DFT results

crystal & space group & case & functional & calculated band-gap energy [eV] \\
\hline
MnNi$_3$Zn$_2$(10$\bar{1}$0) surface & P$\bar{3}$m1, no. 164 & 3.5 Å thick & HSE12 & 0.00 \\